Calculated properties

1. CuO [P6<sub>3</sub>mc], at 2.5 gigapascals: LDA (remark: doubtful: it includes the strain energy of another functional's geometry) enthalpy relative to the P63/mmc structure -153.2 meV/atom
2. B3 HfN, at 5 gigapascals: LDA (remark: doubtful: it includes the strain energy of another functional's geometry) enthalpy relative to the P63/mmc structure 454.6 meV/atom
3. SiO2 [P41212], at 4 GPa: non-SCC DFTB (tight binding) enthalpy relative to the P63/mmc structure -127.3 meV/atom